First-principles data

| Formula | Symmetry | Case | Method | RPBE reaction energy for formation from the competing phases [meV atom⁻¹] |
|---|---|---|---|---|
| hexagonal Bi5 Mg1 Pr3 | P6₃/mcm | compare: mixture | RPBE against the same mixture | 59 |
| monoclinic tantalum dioxide (TaO₂) | P2₁/c | compare: mixture | RPBE against the same mixture | 57 |
| LuFeO₃ orthoferrite | - | compare: mixture | RPBE against the same mixture | 39 |
| hexagonal Co1 O1 Se1 Sr1 | P6₃mc | compare: mixture | RPBE against the same mixture | -10 |